DFT results

Ti2Ag3 (P4/nmm), (110) surface, 4.7 Å film | GGA-PBEsol | net moment 0.13 μB/atom
monoclinic Cd4 Mg2 S1 Se5 (Pm), Te(Se) (site 1 of 5), 1 in 10 | r²SCAN | substitution energy 0.69 eV
tetragonal Al1 Cu2 In1 Te4 (I4̄), (100) surface plane, 12.2 Å film | PBEsol+D3(BJ) (remark: doubtful: it includes the strain energy of another functional's geometry) | surface energy 0.88 J/m2
brookite TiO₂, (010) surface plane, 4.6 Å film | GGA-PBEsol | electron affinity 4.70 eV; vs observed: TiO2 (phase not stated): electron affinity = 4.1 eV
tetragonal Ge2 Pd1 Y2 (P4/mbm), (100) surface plane, 6.8 Å film | GGA-PBEsol | surface energy 1.43 J/m2
rhombohedral Mo3 Ta4 (R3m), (112̄0) surface plane, 11.3 Å film | GGA-PBEsol | calculated band gap 0.00 eV
monoclinic As1 Sb5 Y6 (C2/m), (010) surface plane, 12.8 Å film | MACE-MPA-0 (machine-learned potential) | surface energy 0.99 J/m2
monoclinic C6 Ca3 Mg1 (Pm) | Hartree-Fock | shear modulus (Hill average) 21.68 GPa | Young's modulus (Hill average) 58.57 GPa | highest zone-centre vibration of the computed cell 1736 cm⁻¹ | Poisson's ratio (Hill average) 0.351 | longitudinal speed of sound in a polycrystal 6.697 km/s | transverse speed of sound in a polycrystal 3.210 km/s
cubic H6 Ru1 Sr2 (Fm3̄m), (110) surface plane, 5.3 Å film | HISS | calculated smallest direct gap 3.623 eV
hexagonal Ge1 Pd3 Si2 Y3 (P6̄2m) | PET-OMat-S (machine-learned potential) | volume 19.0 Å³/atom
trigonal S1 Se3 Te2 Zr3 (P3m1), As(Te) (site 1 of 2), 1 in 8 | rVV10 | density of states within about 0.4 eV of the Fermi level 0.282 states/eV per atom
monoclinic Po2 Se1 Tl6 (C2/m) | GGA-PBEsol | energy of formation -0.15 eV/atom
Gd2 O3, slab model of the (112̄0) surface, about 7 Å thick, with Sc for the outermost Gd | r²SCAN | electron affinity 2.05 eV
hexagonal La4 Mn1 O1 S6 (P6₃mc), neutral v(S) (3-fold site), 24-atom cell | PBEsol+DMFT (remark: not the ground state) | largest lasting moment of a d shell in the paramagnet 4.766 μB | largest instantaneous moment of a d shell 4.792 μB
hexagonal Hf1 N1 (P6₃/mmc), (101̄0) surface plane, 10.8 Å film | HSE | density of states within about 0.2 eV of the Fermi level 0.304 states/eV per atom
hexagonal C1 Hf1 Sb1 Zr1 (P6₃mc) | rMGGAC | density of states within about 0.4 eV of the Fermi level 0.438 states/eV per atom